DFT results

HSE06 predicts that defect complex of an oxygen vacancy and an added fluorine atom near the a-Al2O3/a-InGaZn4O7 heterointerface (1.0 Å deep in a-InGaZn4O7, measured from interface 1) (remark: one site in one model) has a net magnetic moment (spin only) in charge state +1 of 0.00 μ_B, a nearest-neighbor distance of the F atom, to Al, charge state +1 of 1.731 Å and a Q(F) from IAO analysis, charge state +1 of -0.60 e.
HSE06 on r2SCAN geometries predicts that an O atom (bonded to 4 In; 3.13 Å from the defect) at interstitial H (charge -1; as H on metal; nearest metals Zn at 1.6 Å, Zn at 1.7 Å, In at 3.0 Å, Zn at 3.3 Å and In at 3.4 Å) in non-crystalline In-Zn oxide of metal composition In:Zn = 2:1 (remark: such values missed their lab check; a learned potential made the glass; usually not the lowest form at this charge) has a C_Q(¹⁷O) of 3.24 MHz.
ωB97M-V/C-PCM//B3LYP-D4 predicts that the oxidation of the Si-Si linkage in Si(OH)3-SiH3 (a molecular model of silicon) in aqueous media with H2O2 as the oxidant (extra explicit H2O: 6, etchant: 1 mol/L, reaction type: multistep oxidation) (remark: this method missed its lab check; the change with temperature is unreliable) has a decadic logarithm of the Eyring–Polanyi rate per bond in s⁻¹ at 80 °C with etchant at 1 mol dm⁻³ of -3.5.
r2SCAN + T-matrix and Boltzmann transport predicts that a sodium-on-indium substitution in ZnInGaO4 (R3m) (ordered approximant, -2 charged defect, excl. free-carrier scattering, directional avg.) (remark: this method missed its lab check on dopants that give free carriers; the defect's scattering is probably a little low; the change in the bonds probably reaches beyond the atoms calculated; the real, disordered material conducts heat much less well) has a critical defect density n_c for a 10% loss of lattice thermal conductivity (LTC) at 300 K of 5.9e+19 cm⁻³ and a critical defect density n_c for a 50% loss of lattice thermal conductivity (LTC) at 300 K of 9.3e+20 cm⁻³.
LAK + defect scattering theory predicts that a carbon interstitial in Rh2Si (Pnma) (remark: not checked against measurements) has an isotropic average of the dilute-limit defect resistivity per at.% of 62.4 μΩ cm per at.%.
PBEsol gives polar orthorhombic (Pca21) Hf0.5Zr0.5O2 with Ge on 6.25% of the cation sites ((001) film at -2% biaxial strain, one quasi-random Hf15Zr15Ge2O64 cell, uniform polarization reversal through the tetragonal structure) (remark: the same calculation in r2SCAN+rVV10 missed its lab check; real films switch at far lower fields) a forward-switching intrinsic E_c, from the steepest gradient of the energy–polarization path of 9.5 MV/cm and an ideal coercive field from the steepest point of the switching energy profile, backward of 10.8 MV/cm.
rev-vdW-DF2 predicts that adsorbed cyclo-C(CF3)CHC(CF3)OSiO on the (111) surface of copper (remark: this method missed its lab check) has a formation energy referenced to gas-phase HF, CH4, H2O, SiH4 and H2 of 8.38 eV.
optB88-vdW//r2SCAN+rVV10 gives the reaction SiH3(NiPr2) → SiH2(NiPr2)* + H* (SiH3(NiPr2) = (diisopropylamino)silane) at a full inhibitor layer of (dimethylamino)trimethylsilane (bound by SiMe3(NMe2) → SiC5H14N* + ½ H2; 1.9 per nm²), less one molecule per cell, on bare Ru(0001) (1.57 nm² cell) (remark: not checked against measurements) an energy of the adsorbed products relative to the separated reactants of -3.47 eV.
HSE06 predicts that Si on As's site in zinc-blende GaAs (F-43m) (charge -1) has an onsite force constant Φ_ii of the silicon atom along any direction of 13.4 eV/Å².
r²SCAN predicts that ZrO2 (polar orthorhombic Pca2₁) doped with Al on 6.25% of the cation sublattice and charge-balanced by vacancies on 1.56% of O sites (film constrained in plane to the (001) net of the polar phase, biaxially strained by -1%, own lowest-energy orientation, alloy modeled by one Zr30Al2O63 SQS) (remark: not checked against measurements) has a shortest cell edge in the pseudocubic setting of 5.004 Å, a median of the three pseudocubic lattice parameters of 5.112 Å and a length of the longest pseudocubic cell edge of 5.223 Å.
HSE06 ΔSCF on r2SCAN+rVV10 geometries gives a surface O atom (bonded to H and Hf, and to B of the adsorbate; 0.2 Å above the adsorbate-free surface's top heavy atom) beside reacted B2H6 (rearranged) on hydroxylated monoclinic HfO2(-111), with 2.3 terminal OH and 2.3 bridging OH per nm² (coverage 0.76 per nm²) (remark: its lab check passed, but had no case like this; other products may be lower) an O 1s binding energy (referenced to the vacuum level of the adsorbate-free surface, calibrated to one measured line) of 538.43 eV and a ΔBE(O 1s) vs. the substrate peak of 3.24 eV.
PBEsol predicts that the B step (close-packed, with a triangular microfacet) on the (111) surface of Rh (Fm-3m) (unreconstructed, one layer high, from the vicinal (553) surface with terraces 10.0 Å wide, for the Rh atom with 11 neighbours within 3.20 Å) has a displacement Δz from the ideal bulk site along the outward normal of the vicinal surface of 0.04 Å, a mean signed deviation of bond lengths from their bulk values of -0.2 % and an ε_d − E_F (occupied states only) of -2.92 eV.